## Hf2RhAu6 in #12
DFT (r2SCAN) results
resistivity–mean free path product along the worst axis: 29.0 ×10⁻¹⁶ Ω m²

## WB2 in R-3m
DFT (r2SCAN) results
resistivity–mean free path product along the worst axis: 9.55 ×10⁻¹⁶ Ω m²

## Y2Pt2In in #127
DFT (r2SCAN) results
resistivity–mean free path product along the worst axis: 16.4 ×10⁻¹⁶ Ω m²

## CrSi2 in #139
DFT (r2SCAN) results
resistivity–mean free path product along the worst axis: 138 ×10⁻¹⁶ Ω m²

## BaYPd2Ga2 in P-3m1
DFT (r2SCAN) results
resistivity–mean free path product along the worst axis: 35.0 ×10⁻¹⁶ Ω m²

## Y3Mg3Pd2Al in P-62m
DFT (r2SCAN) results
resistivity–mean free path product along the worst axis: 30.1 ×10⁻¹⁶ Ω m²

## Zn4GaAl in Pmmm
DFT (r2SCAN) results
resistivity–mean free path product along the worst axis: 7.65 ×10⁻¹⁶ Ω m²

## Mn3RhPd12 in #123
DFT (r2SCAN) results
resistivity–mean free path product along the worst axis: 14.6 ×10⁻¹⁶ Ω m²
spin polarization P of the electric current: 45 %

## La3Ge3Br2 in #12
r2SCAN+rVV10 results
resistivity–mean free path product along the worst axis: 259 ×10⁻¹⁶ Ω m²

## Pd3PtCu2 in Cmmm
DFT (r2SCAN) results
resistivity–mean free path product along the worst axis: 8.75 ×10⁻¹⁶ Ω m²

## Ca8Cu2Au in #8
DFT (r2SCAN) results
resistivity–mean free path product along the worst axis: 27.2 ×10⁻¹⁶ Ω m²

## Nb3Mo3Al2 in #155
DFT (r2SCAN) results
resistivity–mean free path product along the worst axis: 14.5 ×10⁻¹⁶ Ω m²